First-principles data

Calculations on FeTaP(112) (space group No. 62) (spin polarization neglected) with r2SCAN+rVV10 yield a surface energy of 2.8 J/m².
With DFT (r2SCAN), we obtain for Mg15Te4Se11(001) (space group No. 4) a surface energy of 0.5 J/m².